Compound & Symmetry & Case & Method & Electron effective mass [electron masses] & experiment \\
\hline
rhombohedral Cs2AuCl & R3m & - & DFT (r2SCAN) & 0.45 & - \\
Sr2Hf2ZrO8 & C2/m & - & DFT-PBEsol & 1.14 & - \\
orthorhombic Ba3CaSbTe2Cl & Immm & - & DFT (r2SCAN) & 0.40 & - \\
tetragonal Y2SiMoO8 & I-4 & - & DFT-PBEsol & 2.46 & - \\
cubic Ca6ZrS8 & Fm-3m & - & SCAN & 0.65 & - \\
orthorhombic Al5As3Sb2 & Imm2 & - & TM & 0.33 & - \\
KRbLi2Cd2O4 & Cm & - & r2SCAN+D3(BJ) & 0.33 & - \\
rutile SnO2 & P42/mnm & at 5 GPa & DFT-PBEsol & 0.19 & SnO2 (P42/mnm) at ambient pressure: electron mass = 0.3 m_e (density-of-states) \\